First-principles data

compound; symmetry; functional; result
K2MoF6; #164; r2SCAN+U; "magnitude of e²qQ/h at the Mo site 10.7 MHz; highest-frequency Mo NQR line 3.21 MHz; V_zz at the F nucleus 7.36 ×10²¹ V/m²; EFG asymmetry parameter η at the F site 0.34"
Be4(P2S6)3; #12; r2SCAN+rVV10; formation energy -0.50 eV/atom
TiTaMoRu; #216; DFT-r2SCAN; "elastic stiffness constant C11 408 GPa; elastic stiffness constant C12 143 GPa; elastic stiffness constant C44 78.4 GPa"
C16H12CuN8; #15; r2SCAN+rVV10; "elastic stiffness constant C44 3.8 GPa; elastic stiffness constant C55 6.9 GPa; elastic stiffness constant C66 3.8 GPa; elastic stiffness constant C15 3.8 GPa; elastic stiffness constant C25 2.1 GPa; elastic stiffness constant C35 2.3 GPa"